First-principles data

Formula; System; Method; Remark; Result
cubic In2O3; N–Si defect pair (N_O–Si_In), charge +3, spin 1/2, on the In site with 6 O at a mean 2.19 Å, about C1 symmetry, nucleus: N with 1 O at 1.36 Å and 1 Si at 1.79 Å, part of the defect and with the most spin; HSE06 hybrid DFT; -; "¹⁴N principal hyperfine coupling constant (smallest in magnitude) -3.49 MHz; intermediate-magnitude principal value of the ¹⁴N hyperfine tensor -5.91 MHz; ¹⁴N HFC tensor principal value of greatest magnitude 107 MHz; core spin-polarisation contribution to the ¹⁴N Fermi contact term -37.3 MHz"
monoclinic (P21/c) Hf0.5Zr0.5O2 with Ti on 6.25% of the cation sites; stress-free, one quasi-random Hf15Zr15Ti2O64 cell; HSE06 on r2SCAN+rVV10 geometries; not checked against measurements; "HOMO offset relative to the polar orthorhombic Pca2_1 phase, with levels aligned at the anions 0.03 eV; conduction-band offset relative to the polar Pca21 phase (anion-aligned) -0.01 eV"